formula, system, method, remark, co-adsorption energy of both molecules before reaction (negative if bound) [eV], reaction energy (from the separated reactants to the separated products) [eV], "reaction energy (from the separated reactants to the adsorbed products, before desorption) [eV]", desorption energy of both gaseous products [eV]
α-quartz SiO2(0001) surface with 9.7 F atoms/nm², "etch step (*O)SiF3 + HF(g) + NH3(g) → *OH + NH3(g) + SiF4(g) (HF breaking the last Si-O back bond, with NH3 as the proton's relay; once the site has reacted with 1 HF), 1.44 nm² surface cell", HSE06-D3(BJ)//r2SCAN+rVV10 with a CCSD(T) cluster correction, not checked against measurements, -0.67, -0.09, -1.10, 1.01